Calculated properties

the aqueous equilibrium [VO(H2O)5]²⁺ + C3H2O4²⁻ ⇌ [VO(C3H2O4)(H2O)3] + 2 H2O, ligand, in any protonation state: malonate by ωB97M-V/SMD//B3LYP-D4 with no outer waters (remark: this method missed its lab check; the method's mean absolute error on like measurements is 9.3 log units) -> binding constant expressed as log10 K at 25 °C 22.6, Δ_rG° at 25 °C -129.0 kJ mol⁻¹
bare wurtzite ZnO(10-10), surface Zn atom (bonded to 3 O, and to Cl of the adsorbate; 0.1 Å below the adsorbate-free surface's top heavy atom) beside the adsorbed product of the step Si2Cl6 → SiCl3* + SiCl3* (SiCl3 = trichlorosilyl), coverage 0.75 per nm² by r²SCAN ΔSCF on r²SCAN+rVV10 geometries (remark: its lab check passed, but had no case like this; the product may have lower forms) -> Zn 2p3/2 binding energy shift relative to the substrate peak 0.28 eV, ΔBE_initial(Zn 2p3/2) vs. substrate peak 0.25 eV, core-hole screening contribution to the Zn 2p3/2 BE shift relative to the substrate signal 0.03 eV